DFT results

Crystal  Symmetry  Functional  RI at 589 nm (along a)  Refractive index for 589 nm light polarised parallel to the b-axis  Refractive index for 589 nm light polarised parallel to the c-axis
orthorhombic RbPo  Pbam  r2SCAN+rVV10 shifted to the HSE06 gap  2.47  3.36  2.28